Computed values

| Compound | Symmetry | System | Theory | Transition level above valence band (+1/-1) [eV] | Transition level below conduction band (+1/-1) [eV] |
|---|---|---|---|---|---|
| BiInO3 | Pna21 | Sn on Bi's site | DD-RSH-CAM | 2.68 | 2.12 |